the reaction Ru(cymene)(chd)* → Ru(cymene)* + chd* on Ru(0001) precovered with 10.1 H per nm² (1.59 nm² cell, chd: 1,3-cyclohexadiene, cymene: p-cymene) was studied in r2SCAN+rVV10//rev-vdW-DF2 (remark: the same calculation in rev-vdW-DF2 missed its lab check on clean surfaces' barriers; the layer rearranges into a higher form than its reference, and a lower one may exist; the search may have missed a lower arrangement of the layer; the path may rise further; any barrier to entering the layer is left out; only an estimate, as no saddle converged), where its transition-state energy relative to the gas-phase reactant equals -0.52 eV.